Within PBEsol on HSE06 geometries, Cu on Zn's site next to a vacancy of O in wurtzite ZnO (space group P63mc) (charge +2, spin 1/2, about Cs symmetry, nucleus: Zn with 4 O at 1.94 to 2.02 Å, 2.89 Å from the atom with the most spin, mean of 2 alike) is found to have a ⁶⁷Zn quadrupolar coupling constant C<sub>Q</sub> of 9.00 MHz and a net unpaired spin inside the atomic Voronoi polyhedron of 0.002 electrons.